Computed values

## TiNb5Rh4Cu4Al2 (space group Fmm2)
r2SCAN meta-GGA results
average bond length from Nb to its 4 closest atoms: 2.649 Å

## fergusonite NbLuO₄
HSE06 hybrid DFT results
average bond length from Nb to its 4 closest atoms: 1.877 Å